According to HSE06@PBE, a freestanding sheet of tungsten sulfide (WS₂) (two layers, turned 180°, S over S) has an EA of 3.51 eV. According to rev-vdW-DF2, a freestanding sheet of lead bromide (PbBr₂) (two layers, parallel, Br over Br) has an EA of 4.45 eV. According to GGA-PBE, a freestanding sheet of molybdenum sulfide (MoS₂) (two layers, parallel, S over a hollow) (remark: doubtful) has an EA of 4.14 eV. At the BLYP+D3(BJ) level, a sheet of In2SeS (two layers, parallel, S over Se) (remark: doubtful) shows an EA of 4.30 eV.